Simulation summary

B substituting for Si at the coincidence interface of Si-terminated NiSi2(111) with O-terminated α-quartz SiO2(0001), substituting for Si 2.2 Å from the interface plane, one solute atom per 0.88 nm², matched at 7:4 surface cells, rotated by 19.1°, SiO2 strained by 2.4% and 2.4% / r²SCAN (remark: not checked against measurements; an idealized interface, with no sites tried inside the SiO2; the partner has distorted) / segregation energy from a substitutional site in bulk NiSi2 (negative if bound) -0.31 eV
Cu substituting for Si at the Σ5 (210)[001] symmetric tilt grain boundary in fluorite NiSi2, one solute atom per 1.30 nm² / r²SCAN (remark: not checked against measurements) / segregation energy from a substitutional site in bulk NiSi2 (negative if bound) (most stable site) 0.07 eV
substitutional Sb on the Si site at the NiSi2(111)/3C-SiC(111) coincidence interface (both sides Si-terminated), solute substitution for Si at a distance of 2.6 Å from the interface plane, one solute per 1.13 nm², 9:13 surface-cell coincidence, 13.9° rotation, strain on SiC 2.9% and 2.9% / r²SCAN (remark: not checked against measurements; an idealized interface, with no sites tried inside the SiC) / segregation energy from a substitutional site in bulk NiSi2 (negative if bound) 0.00 eV
Ni substituting for Si at the coincidence NiSi2–TiN interface (Si-terminated NiSi2(111), N-terminated TiN(111)), interface supercell with 7:12 surface cells, twist 10.9°, TiN strain components -2.8% and -2.8%, 1 antisite atom per 0.88 nm² / PBEsol (remark: not checked against measurements; an idealized interface, with no sites tried inside the TiN) / segregation energy from a substitutional site in bulk NiSi2 (negative if bound) (most stable site) 0.56 eV